Relaxed structures from a DFT study of the aqueous oxidation of the Si-Si bond of SiF-Si at a corner of a ten-atom cage cut from silicon and capped with H, as on a (111) face (a cluster model of silicon) by peracetic acid with HF; 3 further explicit waters, its parts already together, multistep oxidation

They can include metastable forms and fragments. Learned potentials proposed many of the starting structures.

The reactants' complex (2 C, 2 F, 26 H, 6 O and 10 Si atoms, singlet), relaxed in B3LYP-D4 in a continuum of water:
46
pbc="F F F"
F -0.1 -3.265 0.528
Si -0.462 -2.088 -0.596
Si -2.706 -1.456 -0.318
Si -3.182 0.229 -1.886
Si -2.833 -0.607 -4.051
Si -0.594 -1.267 -4.3
Si 0.815 0.573 -3.925
Si 0.47 1.416 -1.762
Si -1.77 2.067 -1.513
Si 0.952 -0.26 -0.191
Si -0.103 -2.961 -2.745
O 0.154 3.117 3.562
O 1.107 3.102 2.497
C 2.09 2.189 2.665
C 3.121 2.325 1.589
O 2.109 1.398 3.587
F -1.033 -1.06 3.877
O 0.698 -2.541 3.159
O -1.624 1.356 2.824
O 3.006 -1.203 3.071
H -3.591 -2.633 -0.539
H -2.916 -0.956 1.067
H -4.606 0.645 -1.726
H -3.733 -1.768 -4.297
H -3.154 0.449 -5.051
H -0.373 -1.801 -5.674
H 0.522 1.634 -4.929
H 2.237 0.162 -4.087
H 1.369 2.581 -1.519
H -2.096 3.157 -2.473
H -1.984 2.583 -0.131
H 2.372 -0.689 -0.302
H 0.708 0.235 1.186
H -0.982 -4.141 -2.965
H 1.315 -3.393 -2.878
H 3.627 -1.498 3.755
H 2.698 2.756 0.673
H 3.909 2.998 1.964
H 3.567 1.342 1.39
H 0.503 -2.874 2.264
H 1.573 -2.059 3.103
H -0.274 -1.695 3.546
H -0.531 2.431 3.256
H -1.69 1.282 1.86
H 2.801 -0.269 3.293
H -1.381 0.456 3.139

The products' complex (2 C, 2 F, 26 H, 6 O and 10 Si atoms, singlet), relaxed in B3LYP-D4 in a continuum of water:
46
pbc="F F F"
F -1.023 2.223 1.287
Si -1.249 0.919 0.312
Si -3.347 -0.014 0.851
Si -3.863 -1.792 -0.599
Si -3.591 -1.133 -2.836
Si -1.382 -0.421 -3.193
Si 0.144 -2.124 -2.64
Si -0.229 -3.119 -0.542
Si -2.493 -3.667 -0.252
Si 0.377 -1.643 1.176
Si -1.075 1.543 -1.942
O -0.033 -0.106 0.69
O 3.226 1.217 1.205
C 3.214 0.847 0.033
C 3.802 -0.446 -0.449
O 2.685 1.584 -0.926
F 1.935 4.281 2.581
O 2.477 0.526 3.741
O 0.683 2.498 3.579
O 1.764 3.898 -0.116
H -3.344 -0.469 2.268
H -4.371 1.055 0.691
H -5.284 -2.18 -0.362
H -4.526 -0.024 -3.171
H -3.904 -2.29 -3.72
H -1.196 -0.093 -4.636
H 1.533 -1.592 -2.703
H 0.017 -3.184 -3.68
H 0.597 -4.357 -0.435
H -2.69 -4.204 1.123
H -2.896 -4.721 -1.223
H -0.353 -1.951 2.434
H 1.829 -1.651 1.455
H -2.18 2.49 -2.252
H 0.224 2.198 -2.238
H 1.401 3.508 3.025
H 3.054 -1.003 -1.031
H 4.154 -1.049 0.396
H 4.643 -0.223 -1.125
H 1.285 1.704 3.668
H 2.183 -0.388 3.874
H 2.831 0.562 2.825
H 2.313 2.455 -0.564
H 0.013 2.255 2.915
H 1.814 4.047 0.855
H 0.832 4.033 -0.347

An intermediate (2 C, 2 F, 26 H, 6 O and 10 Si atoms, singlet), relaxed in B3LYP-D4 in a continuum of water:
46
pbc="F F F"
F 0.909 -2.323 0.834
Si 0.426 -0.992 -0.1
Si -1.849 -0.384 -0.104
Si -2.401 0.937 -1.967
Si -2.469 -0.468 -3.842
Si -0.366 -1.478 -4.067
Si 1.101 0.261 -4.635
Si 1.287 1.69 -2.786
Si -0.8 2.624 -2.264
Si 2.096 0.409 -0.989
Si 0.285 -2.476 -2.034
O 0.641 -0.175 1.707
O 0.384 1.223 1.556
C -0.328 1.752 2.552
C -0.634 3.193 2.293
O -0.694 1.129 3.539
F 2.185 -1.338 5.014
O 2.898 -0.442 2.962
O -0.3 -1.248 4.509
O -0.752 -3.143 2.879
H -2.65 -1.641 -0.188
H -2.301 0.319 1.129
H -3.739 1.561 -1.744
H -3.534 -1.491 -3.639
H -2.815 0.303 -5.07
H -0.412 -2.469 -5.185
H 0.599 0.999 -5.829
H 2.453 -0.27 -4.972
H 2.257 2.786 -3.082
H -1.229 3.532 -3.366
H -0.693 3.445 -1.026
H 3.18 -0.465 -1.527
H 2.735 1.31 0.01
H -0.684 -3.596 -1.806
H 1.591 -3.154 -2.316
H -1.66 -3.129 2.535
H -0.488 3.763 3.221
H -0.018 3.602 1.483
H -1.696 3.262 2.007
H 2.043 -0.295 2.436
H 3.31 0.43 3.075
H 2.562 -0.897 4.056
H -0.422 -0.363 4.033
H -0.508 -2.011 3.839
H -0.179 -2.969 2.105
H 0.678 -1.315 4.762
